Computed values

SrAgI5Br (P1, no. 1) by SOGGA -> cell volume per atom 40 Å^3/atom
AgCuAl2 (R3m, no. 160) by HISS -> cell volume per atom 15 Å^3/atom